First-principles data

CuAgCa$_{4}$N$_{2}$ (Amm2), (010) face, 7.0-Å-thick slab / HSE06 (remark: doubtful: it includes the strain energy of another functional's geometry) / surface formation energy: 1.09 J/m2
ordered Ta$_{0.5}$Nb$_{0.5}$N (P-62m), (10-10) face, 10.3-Å-thick slab / r2SCAN+SOC (remark: doubtful: it includes the strain energy of another functional's geometry) / surface formation energy: 3.31 J/m2
Rb2TeCl2Br4 (I4/m), (101) surface, 18.3 Å film / PBEsol (remark: doubtful: the cells may differ in a second way, such as a distortion that only some of them made, so their differences needn't come from the stated change) / surface formation energy: 0.04 J/m2
strontium polonide (Fm-3m), (001) face, 10.1-Å-thick slab / revTPSS (remark: doubtful: it includes the strain energy of another functional's geometry) / surface formation energy: 0.29 J/m2
Y$_{2}$LaMg$_{5}$ (I4/mmm), (100) face, 10.6-Å-thick slab / PET-OMAD-S (machine-learned potential) / surface formation energy: 0.79 J/m2
Pd$_{4}$Pt$_{5}$Rh (P4/mmm), (110) face, 7.8-Å-thick slab / PET-MAD-S 1.6 (machine-learned potential) / surface formation energy: 1.96 J/m2
Sr$_{2}$As (I4/mmm), (100) face, 9.5-Å-thick slab / PBEsol+D3(BJ) (remark: doubtful: it includes the strain energy of another functional's geometry) / surface formation energy: 0.67 J/m2
La4Cu2O (I4/mmm), (100) surface, 9.8 Å film / BLYP (remark: doubtful: it includes the strain energy of another functional's geometry) / surface formation energy: 0.76 J/m2